substrate-free Hf₀.₅Zr₀.₅O₂ film 6 cation layers thick, cut parallel to the (001) plane of the antipolar Pbca crystal, indices on the 10.0×5.2×5.1 Å cell, Hf/Zr in alternate planes, no passivation, 2 La_Hf and 1 V_O per 53 Å² supercell, dopants directly beneath the surface cation layer; one-shot HSE06 on r2SCAN+rVV10 orbitals and geometries (remark: the same calculation in r2SCAN+rVV10 missed its lab check; the doped film is only metastable with the dopants in the middle); energy of segregation from the slab's innermost layers (negative when energetically favourable): -0.776 eV per La
free-standing (001) slab of polar orthorhombic (Pca21) ZrO₂ with 6 cation layers, polarization along c, 1×2 cell, OH⁻-capped positive face and H⁺-capped negative face with 2 of each per cell, 1 La replacing Zr with 1 extra H on interstitial sites per 53 Å² cell, dopants in the outermost cation layer of the H⁺-capped face; r2SCAN on r2SCAN+rVV10 geometries (remark: the same calculation in r2SCAN+rVV10 missed its lab check; includes a rearrangement of a face with the dopants in the middle); energy of segregation from the slab's innermost layers (negative when energetically favourable): -1.873 eV per La
suspended 6-cation-layer-thick TiO₂ membrane cut parallel to the (101) plane of anatase (I41/amd), unpassivated slab, 2×1 in-plane supercell, 2 La in place of Ti and 1 missing O per 39 Å², dopants in the second cation plane; PBEsol on r2SCAN+rVV10 geometries (remark: the same calculation in r2SCAN+rVV10 missed its lab check); energy of segregation from the slab's innermost layers (negative when energetically favourable): -0.048 eV per La